DFT results

HfFeAl in Cmcm, (101) surface
functional: r2SCAN
γ_surf: 2.22 J/m2

intermetallic PrIrIn₂ in Cmcm, No. 63, (112) facet
functional: r2SCAN
γ_surf: 1.00 J/m2

ScB₃O₆ in C2, No. 5, (111) facet
functional: r2SCAN+rVV10
γ_surf: 0.69 J/m2

Al₄SnO₈ (aluminum tin oxide) in C2/m, No. 12, (20-1) facet
functional: r2SCAN
γ_surf: 0.99 J/m2

Ba₂LaSbO₆ in R-3, No. 148, (11-20) facet
functional: r2SCAN
γ_surf: 1.02 J/m2

Sc₂Nb₃Ge₃ (scandium niobium germanide) in Amm2, No. 38, (100) facet
functional: r2SCAN
γ_surf: 1.83 J/m2

Zr₆ON₂ in Pnnm, No. 58, (213) facet
functional: r2SCAN
γ_surf: 2.05 J/m2

ScRu₆P₄ (scandium ruthenium phosphide) in P-6m2, No. 187, (30-31) facet
functional: r2SCAN
γ_surf: 2.20 J/m2

K2NaMoF6 in Fm-3m, (210) surface
functional: r2SCAN+U
γ_surf: 0.53 J/m2

In3GaP4 in P-43m, (331) surface
functional: r2SCAN
remark: may be polar
γ_surf: 0.93 J/m2

Mn₅Co₆Si (manganese cobalt silicide) in Immm, No. 71, (101) facet
functional: r2SCAN
γ_surf: 2.46 J/m2

Ca₄ZnSe₅ (calcium zinc selenide) in R3m, No. 160, (11-23) facet
functional: r2SCAN+rVV10
γ_surf: 0.54 J/m2

Bi3O2S3 in I4/mmm, (001) surface
functional: r2SCAN+rVV10
γ_surf: 0.30 J/m2

ErNbO4 in C2/c, (010) surface
functional: r2SCAN
γ_surf: 0.84 J/m2

InSn₂S₄ (indium tin sulfide) in Cmmm, No. 65, (110) facet
functional: r2SCAN+rVV10
γ_surf: 0.24 J/m2

CaCo₂Si₂ (calcium cobalt silicide) in I4/mmm, No. 139, (103) facet, spin-restricted
functional: r2SCAN
γ_surf: 1.60 J/m2

chalcopyrite BeGeAs₂, (116) facet
functional: r2SCAN
γ_surf: 1.00 J/m2

SrZnF₄ (strontium zinc fluoride) in C2/c, No. 15, (111) facet
functional: r2SCAN
γ_surf: 0.33 J/m2

Hg2SnSiP4 in I-4, (103) surface
functional: r2SCAN
γ_surf: 0.67 J/m2

BaTh₂S₅ (barium thorium sulfide) in P2₁/c, No. 14, (10-1) facet
functional: r2SCAN+rVV10
γ_surf: 0.87 J/m2

intermetallic Tc₃Fe₁₃ in Amm2, No. 38, (100) facet
functional: r2SCAN
γ_surf: 2.60 J/m2

Hf2AuAl3 in R-3m, (10-14) surface
functional: r2SCAN
γ_surf: 1.89 J/m2

NaAu4Ga2 in P21/c, (010) surface
functional: r2SCAN
γ_surf: 0.65 J/m2

ZrPt in Cmcm, (110) surface
functional: r2SCAN+rVV10
γ_surf: 2.22 J/m2

CaRhSi2 in Cmcm, (001) surface
functional: r2SCAN
γ_surf: 1.21 J/m2

Zr6C3O2 in C2/m, (10-1) surface
functional: r2SCAN
γ_surf: 1.72 J/m2

Ti₅Al₂C₃ (titanium aluminum carbide) in R-3m, No. 166, (10-11) facet
functional: r2SCAN
γ_surf: 2.31 J/m2

intermetallic RbAu₃Cd₅ in Cmcm, No. 63, (023) facet
functional: r2SCAN
γ_surf: 0.56 J/m2

Sr₂OsTaO₆ (strontium osmium tantalum oxide) in C2/m, No. 12, (31-2) facet
functional: r2SCAN
γ_surf: 1.36 J/m2

Ho2S in Pnma, (111) surface
functional: r2SCAN
γ_surf: 0.99 J/m2

double perovskite Y₂NiMnO₆, (010) facet
functional: r2SCAN+U
γ_surf: 1.62 J/m2

B20 RhSi in P213, (100) surface
functional: PBEsol
γ_surf: 1.70 J/m2